Simulation summary

KAuTe2 (P4/mbm) by DD-r2SCANH with spin-orbit coupling -> excess of the least direct gap over the band gap by DD-r2SCANH 0.31 eV
Rb2O2 (#71) by DD-r2SCANH with spin-orbit coupling -> excess of the least direct gap over the band gap by DD-r2SCANH 0.09 eV
HgAs2O6 (#193) by DD-r2SCANH with spin-orbit coupling -> excess of the least direct gap over the band gap by DD-r2SCANH 0.00 eV
BaSr2GaS4Cl (#140) by DD-r2SCANH with spin-orbit coupling -> excess of the least direct gap over the band gap by DD-r2SCANH 0.02 eV
RbPbCl3 (Cmcm) by DD-r2SCANH with spin-orbit coupling -> excess of the least direct gap over the band gap by DD-r2SCANH 0.13 eV
TlBe2(BO3)F2 (#155) by DD-r2SCANH with spin-orbit coupling -> excess of the least direct gap over the band gap by DD-r2SCANH 0.94 eV
BaNbO2N (#99) by DD-r2SCANH with spin-orbit coupling -> excess of the least direct gap over the band gap by DD-r2SCANH 0.38 eV
TlCuThSe3 (#63) by DD-r2SCANH with spin-orbit coupling -> excess of the least direct gap over the band gap by DD-r2SCANH 0.13 eV
NaIrS2 (#194) by DD-r2SCANH with spin-orbit coupling -> excess of the least direct gap over the band gap by DD-r2SCANH 0.07 eV
ordered Na0.5Li0.5N3 (#12) by DD-r2SCANH -> excess of the least direct gap over the band gap by DD-r2SCANH 0.27 eV
LiScMo2O8 (#164) by DD-r2SCANH with spin-orbit coupling -> excess of the least direct gap over the band gap by DD-r2SCANH 0.02 eV
Cs4HfSiP4 (#5) by DD-r2SCANH with spin-orbit coupling -> excess of the least direct gap over the band gap by DD-r2SCANH 0.00 eV
Li2BiSbO6 (C2) by DD-r2SCANH with spin-orbit coupling -> excess of the least direct gap over the band gap by DD-r2SCANH 0.08 eV
CsBiF6 (#148) by DD-r2SCANH with spin-orbit coupling -> excess of the least direct gap over the band gap by DD-r2SCANH 0.34 eV
Sn2(BF4)IF2 (P1) by DD-r2SCANH with spin-orbit coupling -> excess of the least direct gap over the band gap by DD-r2SCANH 0.14 eV
LiLa4AgO8 (#65) by DD-r2SCANH with spin-orbit coupling -> excess of the least direct gap over the band gap by DD-r2SCANH 0.23 eV
LiHgAs2O6 (#148) by DD-r2SCANH with spin-orbit coupling -> excess of the least direct gap over the band gap by DD-r2SCANH 0.43 eV
Li4H3F (P3m1) by DD-r2SCANH -> excess of the least direct gap over the band gap by DD-r2SCANH 0.16 eV
Zn2(NH2)F3 (#7) by DD-r2SCANH with spin-orbit coupling -> excess of the least direct gap over the band gap by DD-r2SCANH 0.05 eV
ilmenite-type ZnGeO3 (#148) by DD-r2SCANH with spin-orbit coupling -> excess of the least direct gap over the band gap by DD-r2SCANH 0.18 eV
hexagonal beta-CuSCN by DD-r2SCANH with spin-orbit coupling -> excess of the least direct gap over the band gap by DD-r2SCANH 0.49 eV
YAcBr6 (P-6) by DD-r2SCANH with spin-orbit coupling -> excess of the least direct gap over the band gap by DD-r2SCANH 0.00 eV
KCu3S2 (#164) by DD-r2SCANH with spin-orbit coupling -> excess of the least direct gap over the band gap by DD-r2SCANH 0.35 eV
BaSr3H4I4 (#25) by DD-r2SCANH with spin-orbit coupling -> excess of the least direct gap over the band gap by DD-r2SCANH 0.00 eV